DFT results

Crystal	Space group	System	experimental value	Theory	Result
Sr₂Pt₂Cd	Immm	+6.75% shear strain between [100] and [010]	-	PBEsol	electronic density of states near the Fermi level (within about 0.2 eV) 0.444 states/eV per atom; strain-induced change in total energy 12.88 meV per atom; tangential stress 2.583 GPa
In3NPAs	P3m1	-	-	PBE+D3(BJ)	electronic density of states near the Fermi level (within about 0.2 eV) 0.121 states/eV per atom
NbWS2Se2	P-6m2	+3% uniaxial strain along [11-20], other dimensions held	-	optB88-vdW	electronic density of states near the Fermi level (within about 0.2 eV) 0.457 states/eV per atom
RuRhAl	I4mm	on the lattice of RuCuAl	-	PBEsol	electronic density of states near the Fermi level (within about 0.2 eV) 1.431 states/eV per atom; mean carrier speed at the Fermi energy 2.150 10⁵ m/s
Ru₂RhNiAl₄	R3̄m	-	-	SCAN	electronic density of states near the Fermi level (within about 0.2 eV) 0.177 states/eV per atom
B1 tantalum(IV) carbide	-	-	shear modulus 220 GPa (B1, 300 K), Young's modulus 579 GPa, C11 550 GPa (B1, single crystal, neutron data), C12 150 GPa (B1, single crystal, neutron data)	PBE	electronic density of states near the Fermi level (within about 0.2 eV) 0.321 states/eV per atom; mean carrier speed at the Fermi energy 9.431 10⁵ m/s; polycrystalline shear modulus in the Voigt-Reuss-Hill approximation 218.5 GPa; Young's modulus (Voigt–Reuss–Hill average) 535.8 GPa; elastic stiffness constant C11 720.1 GPa; elastic stiffness constant C12 129.5 GPa
Zr₂Nb₃N₅	R3̄m	-	-	r2SCAN	electronic density of states near the Fermi level (within about 0.2 eV) 0.417 states/eV per atom
V2Ag4GaSi	R-3m	on the lattice of Mn2Ag4GaSi	-	LDA	electronic density of states near the Fermi level (within about 0.2 eV) 0.991 states/eV per atom; DOS spin polarization near E_F 67.57 %; largest local spin magnetic moment μ_spin 2.329 μB
TaNbTe₄	P6̄m2	-1% biaxial strain in the (0001) plane	-	LDA	electronic density of states near the Fermi level (within about 0.2 eV) 0.992 states/eV per atom
BaNbMnBi₂	I4̄m2	-	-	PBE	electronic density of states near the Fermi level (within about 0.2 eV) 0.552 states/eV per atom; DOS spin polarization near E_F -39.91 %; largest local spin magnetic moment μ_spin 3.712 μB
Sn₂Si₂Ge₃C	Cm	+3% biaxial strain in the (100) plane	-	PBE	electronic density of states near the Fermi level (within about 0.2 eV) 0.193 states/eV per atom; strain-induced change in total energy 16.95 meV per atom; direction-averaged in-plane stress σ_ip (positive for tension) 3.888 GPa
Mg₆AuCu	P4/mmm	-	-	WC	electronic density of states near the Fermi level (within about 0.2 eV) 0.344 states/eV per atom
Bi₂RuAlO₆	P4/mmm	-	-	PBE	electronic density of states near the Fermi level (within about 0.2 eV) 0.317 states/eV per atom; DOS spin polarization near E_F -17.27 %; largest local spin magnetic moment μ_spin 0.738 μB
NiAuSn₈	C222	+2% biaxial strain in the (001) plane, other dimensions held	-	PBE	electronic density of states near the Fermi level (within about 0.2 eV) 0.466 states/eV per atom; direction-averaged in-plane stress σ_ip (positive for tension) 2.197 GPa
fcc copper	-	-	-	r2SCAN	electronic density of states near the Fermi level (within about 0.2 eV) 0.285 states/eV per atom; mean carrier speed at the Fermi energy 11.48 10⁵ m/s
NaW7	P-4m2	-	-	PBE	electronic density of states near the Fermi level (within about 0.2 eV) 0.639 states/eV per atom